{"compound": "ScAlP2", "space_group": "P3m1", "method": "PET-OMat-S (machine-learned potential)", "polycrystalline shear modulus in the Voigt-Reuss-Hill approximation [GPa]": 15.00, "VRH Young's modulus [GPa]": 41.88, "C11 [GPa]": 91.52, "C12 [GPa]": 48.18, "C13 [GPa]": 55.88, "C33 [GPa]": 104.6}
{"compound": "Hf2ZrNiSi4", "space_group": "Pm", "method": "MACE-MPA-0 (machine-learned potential)", "polycrystalline shear modulus in the Voigt-Reuss-Hill approximation [GPa]": 58.56, "VRH Young's modulus [GPa]": 153.8, "polycrystalline Poisson's ratio ν (Hill average)": 0.313, "v_L (polycrystal) [km/s]": 5.211, "v_t (polycrystal) [km/s]": 2.720, "θ_D from elastic constants [K]": 357.8}
{"compound": "Bi3Te2Se", "space_group": "P3m1", "method": "PET-MAD-S 1.6+D3(BJ) (machine-learned potential)", "polycrystalline shear modulus in the Voigt-Reuss-Hill approximation [GPa]": 14.80, "VRH Young's modulus [GPa]": 38.33, "C11 [GPa]": 61.62, "C12 [GPa]": 22.02, "C13 [GPa]": 23.72, "C33 [GPa]": 32.25}
{"compound": "RuNiGa2", "space_group": "P4/mmm", "method": "PET-OMat-S (machine-learned potential)", "polycrystalline shear modulus in the Voigt-Reuss-Hill approximation [GPa]": 66.37, "VRH Young's modulus [GPa]": 175.6, "C11 [GPa]": 233.5, "C12 [GPa]": 132.3, "C13 [GPa]": 123.5, "C33 [GPa]": 262.9}
{"compound": "Pb2SnSe3", "space_group": "P-3m1", "system": "lattice parameters set to Pb2SnS3 values", "method": "SevenNet-0 (machine-learned potential)", "polycrystalline shear modulus in the Voigt-Reuss-Hill approximation [GPa]": 21.22, "VRH Young's modulus [GPa]": 57.90, "C11 [GPa]": 100.3, "C12 [GPa]": 46.24, "C13 [GPa]": 66.23, "C33 [GPa]": 82.25}
{"compound": "Y2GeSiO7", "space_group": "Cm", "method": "SevenNet-l3i5+D3(BJ) (machine-learned potential)", "polycrystalline shear modulus in the Voigt-Reuss-Hill approximation [GPa]": 49.59, "VRH Young's modulus [GPa]": 131.9}
{"compound": "Ga3As2Sb", "space_group": "P3m1", "method": "PBEsol", "polycrystalline shear modulus in the Voigt-Reuss-Hill approximation [GPa]": 35.54, "VRH Young's modulus [GPa]": 89.35, "C11 [GPa]": 111.9, "C12 [GPa]": 39.50, "C13 [GPa]": 30.61, "C33 [GPa]": 126.3}
{"compound": "Pt6InAs", "space_group": "P4/mmm", "method": "PET-MAD-S 1.6 (machine-learned potential)", "polycrystalline shear modulus in the Voigt-Reuss-Hill approximation [GPa]": 37.82, "VRH Young's modulus [GPa]": 106.3, "C11 [GPa]": 218.7, "C12 [GPa]": 182.2, "C13 [GPa]": 163.5, "C33 [GPa]": 229.3}
{"compound": "Mg4PTe2Br", "space_group": "Pmm2", "method": "PET-MAD-S 1.6 (machine-learned potential)", "polycrystalline shear modulus in the Voigt-Reuss-Hill approximation [GPa]": 11.03, "VRH Young's modulus [GPa]": 29.42}
{"compound": "Cd2Hg2S3Te", "space_group": "P3m1", "method": "PET-OMat-S (machine-learned potential)", "polycrystalline shear modulus in the Voigt-Reuss-Hill approximation [GPa]": 14.02, "VRH Young's modulus [GPa]": 38.06, "C11 [GPa]": 62.21, "C12 [GPa]": 36.30, "C13 [GPa]": 30.90, "C33 [GPa]": 81.11}
{"compound": "LiHTe", "space_group": "Pmc21", "method": "SevenNet-0 (machine-learned potential)", "polycrystalline shear modulus in the Voigt-Reuss-Hill approximation [GPa]": 8.86, "VRH Young's modulus [GPa]": 22.95, "polycrystalline Poisson's ratio ν (Hill average)": 0.294, "v_L (polycrystal) [km/s]": 2.973, "v_t (polycrystal) [km/s]": 1.605, "θ_D from elastic constants [K]": 190.9}
{"compound": "zirconium oxide", "space_group": "C2/m", "method": "PBE", "polycrystalline shear modulus in the Voigt-Reuss-Hill approximation [GPa]": 46.63, "VRH Young's modulus [GPa]": 127.4, "experiment": "ZrO2 (baddeleyite, P21/c): shear modulus = 97 GPa; ZrO2 (phase not stated): Young's modulus = 205 GPa (298 K, typical structural ceramic)"}